Simulation summary

- LuP3O9 (Cc): DFT-r2SCAN minimum P–O interatomic distance 1.48 Å, minimum Lu–O interatomic distance 2.18 Å
- ThI2Cl2 (C2/m): r²SCAN+rVV10 minimum Th–Cl interatomic distance 2.78 Å, minimum Th–I interatomic distance 2.95 Å